Crystal & Space group & Functional & Calculated VBM–CBM gap [eV] \\
\hline
GeP$_2$ & Cmc2$_1$ & GW (G0W0@r2SCAN) & 2.32 \\